Simulation summary

single Mo adatom on monolayer h-BN under 3% of biaxial tension
functional: r2SCAN+rVV10
shortest distance to an N atom at the most stable adsorption site: 2.95 Å
adatom z coordinate at its ground-state site, with the clean surface's topmost atom at z = 0: 2.93 Å
net Bader charge at the lowest-energy adsorption site: 0.07 e
absolute Hirshfeld spin moment of the adatom at its most stable site: 5.67 μB